First-principles data

When a Zr atom (bonded to 6 O at 2.01 to 2.47 Å; 4.5 Å from the defect's centre; 6.1 Å into the amorphous Hf0.5Zr0.5O2 from the interface) at interstitial H (charge -1; 3.0 Å into the amorphous Hf0.5Zr0.5O2 from the interface) in a stack of amorphous Hf0.5Zr0.5O2 on amorphous SiO2 is calculated with r²SCAN ΔSCF on HSE06 geometries (remark: atoms' shifts narrowly missed their lab check; one small model of the interface), the zirconium 3d binding energy minus its average over the interior of the amorphous Hf0.5Zr0.5O2 lacking the defect is 0.11 eV.